{"formula": "HfZrO4", "sg": "R-3m", "xc": "GGA-PBEsol", "ΔE_f [eV atom⁻¹]": -3.57}
{"formula": "AgAlS2", "sg": "P3m1, trigonal", "xc": "PET-MAD-S 1.6 (machine-learned potential)", "ΔE_f [eV atom⁻¹]": -0.86}
{"formula": "CrMnCl6", "sg": "R3, rhombohedral", "xc": "rev-vdW-DF2", "ΔE_f [eV atom⁻¹]": -1.17}
{"formula": "In2BSb3", "sg": "I-4m2", "xc": "DFT-LDA", "ΔE_f [eV atom⁻¹]": 0.28}